{"formula": "Ga2LuInO6", "sg": "R3", "xc": "PBE", "remark": "doubtful: it includes the strain energy of another functional's geometry", "E_mix (ref. GaLuO3 and GaInO3, both R3) [meV per atom]": 8.187}